Calculated properties

AuK3Se2 [R-3c, No. 167], electrons as charge carriers / r2SCAN+SOC / thermoelectric power at 900 K and a carrier density of 1e+18 cm⁻³ -562 μV K⁻¹ / thermoelectric power at 900 K and a carrier density of 1e+19 cm⁻³ -365 μV K⁻¹ / thermoelectric power at 900 K and a carrier density of 1e+20 cm⁻³ -178 μV K⁻¹ / thermoelectric power at 900 K and a carrier density of 1e+21 cm⁻³ -49 μV K⁻¹
MoTe2 [P-6m2], holes / HSE06+SOC / thermoelectric power at 900 K and a carrier density of 1e+18 cm⁻³ 624 μV K⁻¹ / thermoelectric power at 900 K and a carrier density of 1e+19 cm⁻³ 457 μV K⁻¹ / thermoelectric power at 900 K and a carrier density of 1e+20 cm⁻³ 266 μV K⁻¹ / thermoelectric power at 900 K and a carrier density of 1e+21 cm⁻³ 124 μV K⁻¹
Cu2HgSnTe3S [Cm], holes / r2SCAN+SOC (remark: The undoped crystal's own electrons and holes change the coefficient by 10 μV/K or more up to 10²⁰ per cm³ at 300 K, up to 10²⁰ at 600 K and up to 10²⁰ at 900 K, and the second set's often at heavier doping and lower temperature too. Those values, of which some even have their sign reversed, hang on the overlap, and on giving electrons and holes the same relaxation time. r2SCAN can close a real gap. HSE06 gives these bands a gap of 0.25 eV) / thermoelectric power at 900 K and a carrier density of 1e+18 cm⁻³ -22 μV K⁻¹ / thermoelectric power at 900 K and a carrier density of 1e+19 cm⁻³ -14 μV K⁻¹ / thermoelectric power at 900 K and a carrier density of 1e+20 cm⁻³ 60 μV K⁻¹ / thermoelectric power at 900 K and a carrier density of 1e+21 cm⁻³ 117 μV K⁻¹
La2LiO6V [P-1, No. 2], electrons as charge carriers / r2SCAN+SOC (remark: The electrons are so heavy that they may hop rather than move in bands, which the calculation assumes) / thermoelectric power at 900 K and a carrier density of 1e+18 cm⁻³ -845 μV K⁻¹ / thermoelectric power at 900 K and a carrier density of 1e+19 cm⁻³ -646 μV K⁻¹ / thermoelectric power at 900 K and a carrier density of 1e+20 cm⁻³ -448 μV K⁻¹ / thermoelectric power at 900 K and a carrier density of 1e+21 cm⁻³ -247 μV K⁻¹
HfS5Sc2 [Cmcm, No. 63], electrons as charge carriers / r2SCAN+SOC / thermoelectric power at 900 K and a carrier density of 1e+18 cm⁻³ -742 μV K⁻¹ / thermoelectric power at 900 K and a carrier density of 1e+19 cm⁻³ -544 μV K⁻¹ / thermoelectric power at 900 K and a carrier density of 1e+20 cm⁻³ -349 μV K⁻¹ / thermoelectric power at 900 K and a carrier density of 1e+21 cm⁻³ -172 μV K⁻¹
Na2[B(OH)4]Cl [P4/nmm], holes / HSE06+SOC / thermoelectric power at 900 K and a carrier density of 1e+18 cm⁻³ 810 μV K⁻¹ / thermoelectric power at 900 K and a carrier density of 1e+19 cm⁻³ 612 μV K⁻¹ / thermoelectric power at 900 K and a carrier density of 1e+20 cm⁻³ 413 μV K⁻¹ / thermoelectric power at 900 K and a carrier density of 1e+21 cm⁻³ 213 μV K⁻¹
O8Se2SrZn [R-3, No. 148], electrons as charge carriers / r2SCAN+SOC / thermoelectric power at 900 K and a carrier density of 1e+18 cm⁻³ -542 μV K⁻¹ / thermoelectric power at 900 K and a carrier density of 1e+19 cm⁻³ -346 μV K⁻¹ / thermoelectric power at 900 K and a carrier density of 1e+20 cm⁻³ -163 μV K⁻¹
AsO2Rb [Pbcm, No. 57], hole-type charge carriers / r2SCAN+SOC (remark: The holes are so heavy that they may hop rather than move in bands, which the calculation assumes) / thermoelectric power at 900 K and a carrier density of 1e+18 cm⁻³ 851 μV K⁻¹ / thermoelectric power at 900 K and a carrier density of 1e+19 cm⁻³ 652 μV K⁻¹ / thermoelectric power at 900 K and a carrier density of 1e+20 cm⁻³ 454 μV K⁻¹ / thermoelectric power at 900 K and a carrier density of 1e+21 cm⁻³ 255 μV K⁻¹